Simulation summary

The (110) surface plane of In5Pt (I4/mcm) (10.5-Å-thick slab) was studied in HISS, where its D(E) averaged from about 0.2 eV below to about 0.2 eV above EF equals 0.366 states/eV per atom.

Within r²SCAN+D3(BJ)-ATM, barium incorporated on the yttrium sublattice (Ba_Y) in orthorhombic YLaO3 (Pnma) (12.5% Ba doping) is found to have a calculated maximum gap around the Fermi energy of 4.120 eV and a calculated E_gap (HOMO-LUMO) of 0.481 eV.

The (010) surface plane of RhMgSi2 (Cmcm) (4.5-Å-thick slab) was studied in HSE, where its work function equals 4.4 eV.

Ti2Al2BaO8 (P-3) was studied in r²SCAN+D3(BJ), where its cell volume per atom equals 16 Å³/atom.

Within BEEF-vdW, bromine incorporated on the phosphorus sublattice (Br_P) in zinc-blende AlP (F-43m) (6.25% Br doping) (remark: doubtful) is found to have a net spin magnetisation per cell of 0.146 μB and a highest spin magnetic moment among all atomic sites of 0.005 μB.

Within r²SCAN, a neutral carbon vacancy defect (v_C) (next to 3 Si and 1 Sn) in SnSi5C2Ge4 (P1) (supercell of 24 atoms) is found to have an average outward breathing displacement of the defect's nearest neighbours of -0.137 Å and a maximum change in position of a host atom of 1.263 Å.

Within HSE, the (010) surface of Ca2NiC2 (P-3m1) (8.9 Å film) is found to have a calculated electronic band gap of 0.0 eV.

Within GGA-PBEsol, Nb3TaCo4Si4 (Pmm2) is found to have a ρ_calc of 8.388 g/cm^3, an average nearest-neighbor distance ⟨dNN⟩ of 2.539 Å, a lattice parameter a of 3.524 Å, a unit-cell edge length b of 3.820 Å, a lattice constant c of 11.88 Å and an average distance between Nb and its 12 nearest neighbours of 2.666 Å.

A neutral aluminum vacancy defect (v_Al) in GaAl (R-3m) (Al-rich limit, 32-atom supercell under -1.5% (0001) biaxial strain ({111} of the parent cubic lattice)) was studied in GGA-PBEsol, where its defect formation enthalpy ΔHf equals 0.2 eV.

Within HSE, a neutral aluminum vacancy defect (v_Al) (next to 6 Al, 3 Ga and 3 Zn) in Al3Ga2Zn2 (P-1) (28-atom cell, chemical potentials of the pure elements) (remark: doubtful: it includes the strain energy of another functional's geometry) is found to have a defect formation enthalpy ΔHf of 0.3 eV.

Within r²SCAN+rVV10, a sheet of NiMnS4 (C2/m) (1L) is found to have a cleaving energy of 0.3 J/m^2.

Sulfur incorporated on the selenium sublattice (S_Se) (site 2 of 2) in BiSc4AsSe2 (P2/m) (1-in-8 replacement) was studied in r²SCAN, where its D(E) averaged from about 0.4 eV below to about 0.4 eV above EF equals 0.432 states/eV per atom.